formula	space group	case	method	remark	highest zone-center phonon [cm-1]
ordered Cs0.5RbK0.5S	P-4m2	+3.6% uniaxial strain along [100], other dimensions held	DFT (PBEsol)	without LO-TO splitting	170
Ru2Co intermetallic	P63/mmc	on the lattice of Fe2Co	DFT (PBEsol)	without LO-TO splitting	352